First-principles data

DFT-r2SCAN run on monoclinic Ba3Au4Cu2 (C2/m) finished: volume = 27 Å³ per atom
PBEsol+SOC run on tetragonal RuRh2Co (P4/mmm), (110) surface plane, 3.7 Å thin film finished: E_surf = 2.9 J m⁻²